{"compound": "Rh2HgZnIn4", "space_group": "P42/m", "method": "HSE06", "crystal density [g/cc]": 9.01, "decomposition energy ΔEd (compound minus competing phases) [meV/atom]": -8}
{"compound": "WO3", "space_group": "R3m", "method": "r2SCAN", "crystal density [g/cc]": 6.89, "decomposition energy ΔEd (compound minus competing phases) [meV/atom]": 12, "atomisation energy per atom [eV atom⁻¹]": 6.42, "observed": "WO3 (P21/c): density 7.16 g/cm³, cohesive energy 2439.8 kJ/mol (atomisation enthalpy at 298 K)"}
{"compound": "B1 zinc oxide", "method": "r2SCAN", "crystal density [g/cc]": 6.96, "decomposition energy ΔEd (compound minus competing phases) [meV/atom]": 103, "atomisation energy per atom [eV atom⁻¹]": 3.69, "observed": "density 6.91 g/cm³ (rock salt); ZnO (P63mc): cohesive energy 728.18 kJ/mol (enthalpy of atomisation at 298.15 K)"}
{"compound": "Ag2NOF7", "space_group": "P1", "method": "r2SCAN+rVV10", "crystal density [g/cc]": 4.36, "decomposition energy ΔEd (compound minus competing phases) [meV/atom]": -2, "atomisation energy per atom [eV atom⁻¹]": 2.85}
{"compound": "Mg2GeS4", "space_group": "Cmcm", "method": "r2SCAN", "crystal density [g/cc]": 2.45, "decomposition energy ΔEd (compound minus competing phases) [meV/atom]": 99, "atomisation energy per atom [eV atom⁻¹]": 3.80}
{"compound": "Cs2FeO4", "space_group": "Pnma", "method": "r2SCAN+U", "crystal density [g/cc]": 4.36, "decomposition energy ΔEd (compound minus competing phases) [meV/atom]": 45}
{"compound": "tantalum disilicide", "space_group": "I4/mmm", "method": "r2SCAN", "crystal density [g/cc]": 9.06, "atomisation energy per atom [eV atom⁻¹]": 6.12, "total DOS at the Fermi energy [per eV per atom]": 0.258, "observed": "TaSi2 (C40, P6222): density 9140 kg/m³"}
{"compound": "CdAl3As3Se", "space_group": "R3m", "method": "r2SCAN", "crystal density [g/cc]": 4.29, "decomposition energy ΔEd (compound minus competing phases) [meV/atom]": 62, "atomisation energy per atom [eV atom⁻¹]": 3.47}
{"compound": "Fe6SiB2", "space_group": "Immm", "method": "r2SCAN", "crystal density [g/cc]": 7.11, "decomposition energy ΔEd (compound minus competing phases) [meV/atom]": 73, "atomisation energy per atom [eV atom⁻¹]": 5.19, "total DOS at the Fermi energy [per eV per atom]": 0.62}
{"compound": "LiAl3", "space_group": "R-3m", "method": "PBEsol", "crystal density [g/cc]": 2.23, "decomposition energy ΔEd (compound minus competing phases) [meV/atom]": 60, "total DOS at the Fermi energy [per eV per atom]": 0.37}
{"compound": "RaPo", "space_group": "Fm-3m", "method": "r2SCAN+rVV10", "crystal density [g/cc]": 7.28, "decomposition energy ΔEd (compound minus competing phases) [meV/atom]": -265, "atomisation energy per atom [eV atom⁻¹]": 3.81}
{"compound": "Hf3Ti2TaN6", "space_group": "R3m", "method": "r2SCAN", "crystal density [g/cc]": 11.53, "decomposition energy ΔEd (compound minus competing phases) [meV/atom]": 55, "atomisation energy per atom [eV atom⁻¹]": 7.21, "total DOS at the Fermi energy [per eV per atom]": 0.28}
{"compound": "ordered PdSe0.5S1.5", "space_group": "P21", "method": "r2SCAN", "crystal density [g/cc]": 5.14, "decomposition energy ΔEd (compound minus competing phases) [meV/atom]": 10, "atomisation energy per atom [eV atom⁻¹]": 3.59}
{"compound": "Re6RuOs", "space_group": "P-6m2", "method": "r2SCAN", "crystal density [g/cc]": 20.22, "total DOS at the Fermi energy [per eV per atom]": 0.756}
{"compound": "CsLiSi2Te3", "space_group": "R3c", "method": "r2SCAN", "crystal density [g/cc]": 3.83, "decomposition energy ΔEd (compound minus competing phases) [meV/atom]": 293, "atomisation energy per atom [eV atom⁻¹]": 3.01}
{"compound": "Cu2MnSnO4", "space_group": "P2/m", "method": "r2SCAN", "crystal density [g/cc]": 5.84, "decomposition energy ΔEd (compound minus competing phases) [meV/atom]": 123, "atomisation energy per atom [eV atom⁻¹]": 4.52}
{"compound": "AuZn2", "space_group": "P-62m", "method": "r2SCAN", "crystal density [g/cc]": 11.59, "decomposition energy ΔEd (compound minus competing phases) [meV/atom]": 29, "atomisation energy per atom [eV atom⁻¹]": 2.29, "total DOS at the Fermi energy [per eV per atom]": 0.23}
{"compound": "NbRuSi", "space_group": "P-62m", "method": "r2SCAN", "crystal density [g/cc]": 8.36, "decomposition energy ΔEd (compound minus competing phases) [meV/atom]": 31, "atomisation energy per atom [eV atom⁻¹]": 6.50, "total DOS at the Fermi energy [per eV per atom]": 0.79}
{"compound": "Na2PdH2", "space_group": "I4/mmm", "method": "r2SCAN+rVV10", "crystal density [g/cc]": 3.71, "decomposition energy ΔEd (compound minus competing phases) [meV/atom]": -36, "atomisation energy per atom [eV atom⁻¹]": 2.58, "total DOS at the Fermi energy [per eV per atom]": 0.07}
{"compound": "K3FeO4", "space_group": "Pnma", "method": "r2SCAN+U", "crystal density [g/cc]": 2.93, "decomposition energy ΔEd (compound minus competing phases) [meV/atom]": 3}
{"compound": "Mo3Si4As4Se2S6", "space_group": "Cm", "method": "r2SCAN", "crystal density [g/cc]": 4.35, "decomposition energy ΔEd (compound minus competing phases) [meV/atom]": 48, "atomisation energy per atom [eV atom⁻¹]": 4.22}
{"compound": "Cu3Ga2VO6", "space_group": "P63/mcm", "method": "r2SCAN+U", "crystal density [g/cc]": 5.93, "decomposition energy ΔEd (compound minus competing phases) [meV/atom]": 19}
{"compound": "MgMn4Be10As10", "space_group": "C2/m", "method": "r2SCAN", "crystal density [g/cc]": 4.59, "decomposition energy ΔEd (compound minus competing phases) [meV/atom]": 17, "atomisation energy per atom [eV atom⁻¹]": 3.55}
{"compound": "ordered Ga0.75Al0.25N", "space_group": "I-42m", "method": "r2SCAN", "crystal density [g/cc]": 5.45, "decomposition energy ΔEd (compound minus competing phases) [meV/atom]": 11, "atomisation energy per atom [eV atom⁻¹]": 4.79}
{"compound": "AgZn2Al", "space_group": "R3m", "method": "r2SCAN", "crystal density [g/cc]": 7.11, "atomisation energy per atom [eV atom⁻¹]": 2.34, "total DOS at the Fermi energy [per eV per atom]": 0.269}
{"compound": "KAlTe2", "space_group": "I4/mcm", "method": "r2SCAN+rVV10", "crystal density [g/cc]": 4.21, "decomposition energy ΔEd (compound minus competing phases) [meV/atom]": -84, "atomisation energy per atom [eV atom⁻¹]": 3.37}
{"compound": "MgZr7O15", "space_group": "P-1", "method": "r2SCAN", "crystal density [g/cc]": 5.66, "decomposition energy ΔEd (compound minus competing phases) [meV/atom]": 69, "atomisation energy per atom [eV atom⁻¹]": 7.25}
{"compound": "AlBP2", "space_group": "I-42d", "method": "r2SCAN", "crystal density [g/cc]": 2.64, "decomposition energy ΔEd (compound minus competing phases) [meV/atom]": 176, "atomisation energy per atom [eV atom⁻¹]": 4.58}
{"compound": "ScBeCF", "space_group": "R-3m", "method": "rev-vdW-DF2", "crystal density [g/cc]": 3.36, "decomposition energy ΔEd (compound minus competing phases) [meV/atom]": -16}
{"compound": "Co3TiO8", "space_group": "P21/c", "method": "r2SCAN", "crystal density [g/cc]": 5.43, "decomposition energy ΔEd (compound minus competing phases) [meV/atom]": 55, "atomisation energy per atom [eV atom⁻¹]": 5.08, "total DOS at the Fermi energy [per eV per atom]": 0.14}
{"compound": "Sc4Tc3In", "space_group": "Pmma", "method": "r2SCAN", "crystal density [g/cc]": 6.63, "decomposition energy ΔEd (compound minus competing phases) [meV/atom]": 136, "atomisation energy per atom [eV atom⁻¹]": 4.89, "total DOS at the Fermi energy [per eV per atom]": 0.99}
{"compound": "boron monosulfide", "space_group": "C2/m", "method": "optB86b-vdW", "crystal density [g/cc]": 2.52, "decomposition energy ΔEd (compound minus competing phases) [meV/atom]": 29}